First-principles data

r2SCAN gives SrMgB2O5 in P21/c a calculated electronic band gap of 5.52 eV.
r2SCAN predicts that NaMgSn in Imm2 has an average volume per atom of 26.5 Å³ per atom.